crystal  system  functional  remark  result
amorphous multicomponent oxide with In, Ga and Zn cations in a mole ratio of 3:2:1  O atom (bonded to 2 In and 2 Ga; 3.11 Å from the defect) at an O vacancy (charge +2; the missing O was bonded to 1 In, 2 Ga and 1 Zn; nearest metals Zn at 2.4 Å, Ga at 2.5 Å, In at 2.8 Å, Ga at 2.9 Å and Ga at 3.5 Å)  HSE06 on r²SCAN geometries  such values missed their lab check; a learned potential made the glass  ¹⁷O C_Q 3.26 MHz
In-Ga-O in the amorphous phase (In:Ga at. ratio 1:2)  O atom (bonded to 1 In and 2 Ga; 3.08 Å from the defect) at interstitial H (charge -1; as a hydroxyl; nearest metals Ga at 2.5 Å, Ga at 2.6 Å, In at 2.7 Å, In at 3.2 Å and Ga at 3.2 Å)  HSE06 on r²SCAN geometries  such values missed their lab check; a learned potential made the glass; metals trap two of the electrons, and in HSE06 such forms are almost never as stable as charge +1  ¹⁷O C_Q 5.76 MHz
Ga-Zn-O in the amorphous phase (Ga:Zn at. ratio 2:1)  O atom (bonded to 1 Ga and 2 Zn at 1.83 to 2.00 Å), pristine structure from quench run 4  r²SCAN with semicore states  such values missed their lab check; a learned potential made the glass  ¹⁷O C_Q -3.58 MHz
amorphous In-Ga-Zn oxide (In:Ga:Zn = 5:1:3)  O atom (bonded to 4 In at 2.02 to 2.23 Å), defect-free, quenched sample 5  LAK on r²SCAN geometries  such values missed their lab check; a learned potential made the glass  ¹⁷O C_Q -2.12 MHz
Ga-Zn-O in the amorphous phase (Ga:Zn at. ratio 1:5)  O atom (bonded to 2 Ga and 2 Zn; 3.13 Å from the defect) at an O vacancy holding one H (charge +1; as H on metal; the missing O was bonded to 1 Ga and 2 Zn; nearest metals Zn at 1.7 Å, Zn at 1.8 Å, Ga at 2.9 Å, Zn at 3.0 Å and Zn at 3.5 Å)  r²SCAN  such values missed their lab check; a learned potential made the glass  ¹⁷O C_Q -1.75 MHz; ηQ 0.58
amorphous InGaZnO4  O atom (bonded to 2 In and 1 Ga; 3.81 Å from the defect) at an O vacancy with one H 2.2 Å away (charge -1; as H on metal; the missing O was bonded to 1 Ga and 2 Zn; the metals nearest to the vacant site are Zn at 1.6 Å, Ga at 1.7 Å, Zn at 1.7 Å, Zn at 2.7 Å and Zn at 3.3 Å)  LAK on r²SCAN geometries  such values missed their lab check; a learned potential made the glass; it may ionize in a larger cell; metals trap two of the electrons, and in HSE06 such forms are almost never as stable as charge +1  ¹⁷O C_Q 4.48 MHz
In-Zn-O in the amorphous phase (In:Zn at. ratio 2:1)  O atom (bonded to 3 In and 1 Zn at 2.09 to 2.28 Å), pristine structure from quench run 7  r²SCAN with semicore states  such values missed their lab check; a learned potential made the glass  ¹⁷O C_Q 2.11 MHz
In-Ga-O in the amorphous phase (In:Ga at. ratio 1:5)  O atom (bonded to 1 In and 2 Ga; 3.05 Å from the defect) at an O vacancy holding one H (charge -1; as H on metal; the missing O was bonded to 1 In and 2 Ga; nearest metals Ga at 1.3 Å, Ga at 2.0 Å, In at 2.2 Å, Ga at 3.5 Å and Ga at 3.6 Å)  r²SCAN  such values missed their lab check; a learned potential made the glass; metals trap two of the electrons, and in HSE06 such forms are almost never as stable as charge +1; the sign means little, as η is near 1  ¹⁷O C_Q 5.32 MHz; ηQ 0.95